DFT (r2SCAN) run on TaV4Ga3 (010) in Immm, t_film = 10.3 Å finished: surface energy per unit area = 2.6 J/m^2
DFT (r2SCAN) run on Ta2NbAl9 in I4/mmm, Fe-on-Al substitution (Fe_{Al}) (site 4 of 4), 1 out of 36 finished: electronic DOS in a window of about ±0.4 eV centered on the Fermi energy = 0.210 states/eV per atom, spin polarization near E_F = -12.81 %, net spin magnetization integrated over the cell = 4.1 Bohr magnetons, highest spin magnetic moment among all atomic sites = 3.185 Bohr magnetons
DFT (PBEsol) run on Ta4Nb3C7 in R-3m finished: bulk modulus B = 334 GPa
DFT (PBEsol) run on ScBiSe in P4/nmm finished: formation enthalpy = -1.1 eV per atom